## Ti2Hf5N8 (Immm, No. 71), compare: mixture
DFT (LDA) results
LDA equilibrium volume: 11.13 A^3/atom
LDA formation energy: -2.037 eV atom⁻¹